Computed values

r2SCAN shifted to the HSE06 gap gives Zr₂RhIrBi₂ in Pm, no. 6 a theoretical absorption threshold measured from the band-gap energy of 0.04 eV, an energy at which direct absorption first reaches 10 per micrometre of 2.05 eV, an optical absorption coefficient for vertical transitions at a wavelength of 589 nm of 11 per μm and an ideal solar cell efficiency for a 0.5 μm thick absorber with direct absorption only of 31.4 %. r2SCAN+rVV10 shifted to the HSE06 gap gives C24H8O6 in P21/c a theoretical absorption threshold measured from the band-gap energy of 0.02 eV, an energy at which direct absorption first reaches 10 per micrometre of 1.68 eV and an ideal solar cell efficiency for a 0.5 μm thick absorber with direct absorption only of 24.6 %. r2SCAN+rVV10 shifted to the HSE06 gap predicts that KPrGeSe₄ in P2₁, no. 4 (remark: 4f levels left out) has a theoretical absorption threshold measured from the band-gap energy of 0.22 eV, an energy at which direct absorption first reaches 10 per micrometre of 3.31 eV, an optical absorption coefficient for vertical transitions at a wavelength of 589 nm of 0.00 per μm and an ideal solar cell efficiency for a 0.5 μm thick absorber with direct absorption only of 8.4 %. r2SCAN shifted to the HSE06 gap predicts that Sc₂SeS₂ in Immm, no. 71 has a theoretical absorption threshold measured from the band-gap energy of 0.48 eV, an energy at which direct absorption first reaches 10 per micrometre of 2.97 eV, an optical absorption coefficient for vertical transitions at a wavelength of 589 nm of 0.00 per μm and an ideal solar cell efficiency for a 0.5 μm thick absorber with direct absorption only of 8.2 %.